Calculations on TaVTi4Ga2 (I4/mmm) (+1% biaxial strain in the (001) plane) with DFT-PBEsol yield a net moment of 0.18 μB per atom. Calculations on Ca1 O6 Rh2 (P-31m) with TASK yield a net moment of 0.44 μB per atom. With DFT-HSE06, we obtain for TiFe4S4 (I4/m) (remark: doubtful) a net moment of 1.38 μB per atom. Calculations on Fe2 Pd7 (Fmmm) with DFT-PBEsol yield a net moment of 0.95 μB per atom. Calculations on I6 Mg2 Mn1 (C2/m) with DFT-HSE06 yield a net moment of 0.56 μB per atom. With DFT-r2SCAN, we obtain for Mn1 O6 Sn1 Sr2 (I4/m) (under biaxial strain of -1.2% in the (001) plane) a net moment of 0.30 μB per atom. With LDA (VWN), we obtain for Co1 Re2 Sn3 (Cmmm) (keeping the Mn2CoSn3 lattice) (remark: doubtful: the result may owe much to the strain of another method's geometry) a net moment of 0.14 μB per atom. Calculations on Ca1 O4 Ru1 (I4_1/a) (under biaxial strain of +1% in the (001) plane) with optB88-vdW yield a net moment of 0.00 μB per atom. Calculations on Mo1 S6 Zr2 (C2/m) with DFT (LDA) yield a net moment of 0.00 μB per atom. With DFT-HSE06, we obtain for Ca1 Cl6 Mn1 (C2) a net moment of 0.38 μB per atom. Calculations on Cr2 Ni1 (Fd-3m) (keeping the Cr2Ir lattice) with DFT-r2SCAN yield a net moment of 0.00 μB per atom. With WC, we obtain for MnNi2SnN (P4/mmm) a net moment of 0.48 μB per atom. With DFT-HSE06, we obtain for Co1 Fe1 Ni2 (P4/mmm) (+2% biaxial (001) strain at constant perpendicular cell length) a net moment of 1.64 μB per atom. With DFT-r2SCAN, we obtain for NbFeNiIn (Imm2) a net moment of 0.51 μB per atom. Calculations on Al3 Rh1 Sn2 Ti3 (P-62m) (keeping the Sc3RhAl3Sn2 lattice) with DFT (LDA) yield a net moment of 0.00 μB per atom. With BLYP, we obtain for As1 Cu1 Mn1 (P4/nmm) (under biaxial strain of -3% in the (001) plane) (remark: not the ground state) a net moment of 0.75 μB per atom. Calculations on CsVF3 (Pm-3m) with GAM yield a net moment of 0.00 μB per atom. With WC, we obtain for Cr1 Fe1 W2 (Fm-3m) (remark: doubtful: the run may have ended in a false, metastable or unconverged electronic or spin state) a net moment of 0.00 μB per atom. Calculations on Bi2 Ce1 Li3 (P-3m1) (under biaxial strain of -0.75% in the (10-10) plane) with WC yield a net moment of 0.16 μB per atom. Calculations on MgVO2 (C2/m) (+2% uniaxial strain along [100]) with DFT-r2SCAN yield a net moment of 0.00 μB per atom. Calculations on Re1 Se1 Te1 (P3m1) (keeping the CrSeTe lattice) with DFT-HSE06 yield a net moment of 0.77 μB per atom. Calculations on Co1 Cu2 Ni1 (I-4m2) with r2SCAN+SOC yield a net moment of 0.57 μB per atom. Calculations on Al2 Co3 Sr1 (P6/mmm) with DFT-r2SCAN yield a net moment of 0.58 μB per atom. Calculations on FeNbO4 (Cmmm) with mBEEF (remark: not the ground state) yield a net moment of 0.83 μB per atom.